We ran SevenNet-l3i5 (machine-learned potential) on barium peroxide (BaO₂) (Cmcm, No. 63) (uniaxial [010] strain of -3.6%) and found that its total energy per atom referenced to zero strain is 0.689 meV per atom and its uniaxial tensile stress (negative in compression) is -0.271 GPa.
We ran DFT (PBEsol) on ordered Sc₀.₂₅Ga₀.₅Al₀.₂₅N (Pmm2, No. 25) (uniaxial [100] strain of +2%) and found that its total energy per atom referenced to zero strain is 3.390 meV per atom and its uniaxial tensile stress (negative in compression) is 4.593 GPa.